compound & system & functional & remark & result \\
\hline
wurtzite GaN with Lu on 25% of the cation sites & stress-free, one quasi-random Ga36Lu12N48 cell & DFT-PBEsol & not checked against measurements & k_t² 7.2 % \\
bond scission of adsorbed CHCHCCHO that gives CHCHCCH* and O* on copper (111) & - & r2SCAN+rVV10//rev-vdW-DF2 & the same calculation in rev-vdW-DF2 missed its lab check & E_a from the adsorbed reactant 2.00 eV \\